Task: estimate the DFT (r2SCAN) result for an In_{Ga} center in a-Ga40O60 (site-averaged) (remark: the same calculation in HSE06 failed its lab check; a learned potential made the glass).
Answer: transition level above valence band (+1/0) -0.04 eV and transition level above valence band (0/-2) 3.29 eV

Task: estimate the hybrid DFT (HSE06) result for an Yb_{Zr} center in a-Zr33.33O66.67 (site-averaged) (remark: this method missed its lab check; a learned potential made the glass).
Answer: vertical level above valence band (charge 0 to -1) 2.50 eV, vertical level below conduction band (charge 0 to -1) 2.69 eV, vertical level above valence band (charge -2 to -1) 3.73 eV and vertical level below conduction band (charge -2 to -1) 1.48 eV

Q: What does r2SCAN+rVV10 give for amorphous C52H48 at 1.693 g/cm³ (remark: a learned potential made the glass)?
A: The Cahill-Pohl minimum thermal conductivity at 300 K is 1.9 W/(m K), the Cahill-Pohl minimum thermal conductivity at high temperature is 2.8 W/(m K), the longitudinal speed of sound is 8.64 km/s and the transverse speed of sound is 4.69 km/s.

Task: estimate the r2SCAN+rVV10 result for amorphous 74.2HfO2-19.5Ta2O5-6.3Sc2O3 (mol%) (remark: a learned potential made the glass).
Answer: density 8.521 g/cm³, Young's modulus 132.341 GPa, mean coordination of the cations 6.227, mean bond length 2.074 Å and formation energy -3.499 eV/atom

Task: estimate the r2SCAN+rVV10 result for amorphous 22In2O3-43.9ZnO-34.1GeO2 (mol%) (remark: a learned potential made the glass).
Answer: harmonic heat capacity (500 K) 0.507 J/(g K) and harmonic heat capacity (600 K) 0.523 J/(g K)

Q: What does r2SCAN+rVV10 give for amorphous Ge31Ga11Se48Te10 (remark: a learned potential made the glass)?
A: The electronic dielectric constant is 9.00 and the static dielectric constant is 16.3.

Q: What does DFT (r2SCAN) give for amorphous Fe71Co18Nb11 (remark: a learned potential made the glass; some cells are partly ordered)?
A: The density is 8.03 g/cm³.

Task: estimate the r2SCAN+rVV10 result for a-Ge27As22Se51 (remark: a learned potential made the glass; its conductivities tend to be high).
Answer: Cahill-Pohl minimum thermal conductivity at 300 K 0.31 W/(m K), Cahill-Pohl minimum thermal conductivity at high temperature 0.32 W/(m K), longitudinal speed of sound 2.54 km/s and transverse speed of sound 1.39 km/s

Task: estimate the r2SCAN+rVV10 result for amorphous Ti89Ta11 oxide (remark: a learned potential made the glass).
Answer: Cahill-Pohl minimum thermal conductivity at 300 K 1.1 W/(m K), Cahill-Pohl minimum thermal conductivity at high temperature 1.4 W/(m K), longitudinal speed of sound 6.02 km/s and transverse speed of sound 3.20 km/s

Task: estimate the DFT (r2SCAN) result for amorphous Co78P13B9 (remark: a learned potential made the glass).
Answer: density 8.115 g/cm³, mean coordination 11.88, mean bond length 2.441 Å and formation energy -0.044 eV/atom

Q: What does r2SCAN+rVV10 give for amorphous Sb49Te29Se22 (remark: a learned potential made the glass; this method failed its lab check; its conductivities tend to be low)?
A: The Allen-Feldman thermal conductivity (600 K) is 0.171 W/(m K).

Q: What does DFT (r2SCAN) give for a-As45Ge19Se36 (remark: a learned potential made the glass)?
A: The static dielectric constant is 12.293.

Task: estimate the r2SCAN with HSE06's shift result for amorphous 60HfO2-27BaO-7ZrO2-6SiO2 (mol%) (remark: a learned potential made the glass).
Answer: calculated Tauc gap 5.427 eV and refractive index at 633 nm 1.940

Task: estimate the r2SCAN with HSE06's shift result for a-Ge28As27Se25Te20 (remark: a learned potential made the glass).
Answer: refractive index at 1550 nm 3.593

Task: estimate the DFT (r2SCAN) result for a-Ge25Si6Te41Se28 (remark: a learned potential made the glass).
Answer: static dielectric constant 13.698

Task: estimate the r2SCAN+rVV10 result for amorphous 57.1PbO-25Bi2O3-17.9Ga2O3 (mol%) (remark: a learned potential made the glass).
Answer: mean Born charge (Bi) 3.69 e, mean Born charge (Ga) 2.97 e, mean Born charge (O) -2.42 e and mean Born charge (Pb) 2.81 e

Q: What does r2SCAN+rVV10 give for a-Ge19Te72S9 (remark: a learned potential made the glass)?
A: The harmonic heat capacity (100 K) is 0.178 J/(g K), the harmonic heat capacity (150 K) is 0.201 J/(g K), the harmonic heat capacity (200 K) is 0.212 J/(g K), the harmonic heat capacity (250 K) is 0.218 J/(g K), the harmonic heat capacity (300 K) is 0.221 J/(g K) and the harmonic heat capacity (400 K) is 0.225 J/(g K).

Task: estimate the r2SCAN+rVV10 result for amorphous 61SiO2-39CaO (mol%) (remark: a learned potential made the glass; this method failed its lab check; its conductivities tend to be low).
Answer: Allen-Feldman thermal conductivity (600 K) 0.987 W/(m K)

Q: What does r2SCAN+rVV10 give for a-Ge27.27Sb18.18Te54.55 (remark: a learned potential made the glass)?
A: The harmonic heat capacity (100 K) is 0.181 J/(g K), the harmonic heat capacity (150 K) is 0.202 J/(g K), the harmonic heat capacity (200 K) is 0.211 J/(g K), the harmonic heat capacity (250 K) is 0.215 J/(g K), the harmonic heat capacity (300 K) is 0.218 J/(g K) and the harmonic heat capacity (400 K) is 0.220 J/(g K).

Q: What does r2SCAN+rVV10 give for amorphous Ag15Se60Te25 (remark: a learned potential made the glass)?
A: The density is 5.58 g/cm³.

Task: estimate the r2SCAN+rVV10 result for amorphous Ga32Sn30Zn21Zr17 oxide (remark: a learned potential made the glass).
Answer: density 5.773 g/cm³, Young's modulus 119.265 GPa, mean coordination of the cations 5.264, mean bond length 2.019 Å and formation energy -2.162 eV/atom

Task: estimate the r2SCAN+rVV10 result for amorphous Al49Si32Hf19 oxynitride with 20% N (remark: a learned potential made the glass; this method failed its lab check; its conductivities tend to be low).
Answer: Allen-Feldman thermal conductivity (600 K) 1.20 W/(m K)

Q: What does r2SCAN+rVV10 give for amorphous 72.6SiO2-14.6B2O3-12.7La2O3 (mol%) (remark: a learned potential made the glass)?
A: The longitudinal speed of sound is 4.69 km/s and the transverse speed of sound is 2.61 km/s.

Task: estimate the r2SCAN+rVV10 result for amorphous 57.1SiO2-28.6BaO-14.3P2O5 (mol%) (remark: a learned potential made the glass).
Answer: harmonic heat capacity (100 K) 0.234 J/(g K), harmonic heat capacity (150 K) 0.332 J/(g K), harmonic heat capacity (200 K) 0.411 J/(g K), harmonic heat capacity (250 K) 0.476 J/(g K), harmonic heat capacity (300 K) 0.531 J/(g K) and harmonic heat capacity (400 K) 0.614 J/(g K)